Computed values

Formula & Symmetry & Theory & F K-edge linear dichroism [Mb] & Energy of the first F K-edge peak below the conduction band minimum (BSE) [eV] \\
\hline
PNF2 & Cmc21 & BSE on r²SCAN & 2.626 & 3.8 \\